Computed values

[r2SCAN] cobalt digermanide [P4_2/mnm]: V/N = 16.5 Å3/atom
[r²SCAN+D3(BJ)-ATM] Ba2GaNbO6 [P4/mmm]: V/N = 13.2 Å3/atom